Simulation summary

## orthorhombic Pd3HgO6 (Cmmm)
GGA-PBEsol results
remark: without LO-TO splitting
top zone-centre optical mode: 655 cm-1

## rhombohedral ZnLaAg2 (R-3m), with the lattice vectors of MgLaAg2
r²SCAN results
remark: without LO-TO splitting
top zone-centre optical mode: 131 cm-1

## monoclinic Ba2Cu2Cd2S5 (C2/m)
PET-OMAD-S+D3(BJ) (machine-learned potential) results
remark: without LO-TO splitting
top zone-centre optical mode: 312 cm-1

## rhombohedral Mg2AlNbO6 (R3)
r²SCAN results
remark: without LO-TO splitting
top zone-centre optical mode: 802 cm-1

## rhombohedral In7P2Sb5 (R3m)
GGA-PBEsol results
remark: without LO-TO splitting
top zone-centre optical mode: 298 cm-1

## monoclinic SrZnAs (C2/m), with the lattice vectors of SrZnP
r²SCAN results
remark: without LO-TO splitting
top zone-centre optical mode: 211 cm-1

## orthorhombic KHg2BSe2S2 (Pmn21), with the lattice vectors of AgHg2BSe2S2
SevenNet-l3i5 (machine-learned potential) results
remark: doubtful: this method may have relaxed the cell to another structure than the given one; without LO-TO splitting
top zone-centre optical mode: 578 cm-1

## antiperovskite tetramanganese nitride, under 6 GPa pressure
MACE-MPA-0 (machine-learned potential) results
remark: without LO-TO splitting
top zone-centre optical mode: 674 cm-1

## cubic Mn2RhIn (F-43m)
GGA-PBEsol results
remark: not the ground state; without LO-TO splitting
top zone-centre optical mode: 234 cm-1

## tetragonal Ir2CuZn (P4mm)
HSE results
remark: without LO-TO splitting
top zone-centre optical mode: 222 cm-1

## hexagonal Zn3Ag3Al2 (P-62m)
PET-OMAD-S (machine-learned potential) results
remark: without LO-TO splitting
top zone-centre optical mode: 276 cm-1

## orthorhombic B4P2AsSb (Pmm2), under 10 GPa pressure
GGA-PBEsol results
remark: without LO-TO splitting
top zone-centre optical mode: 791 cm-1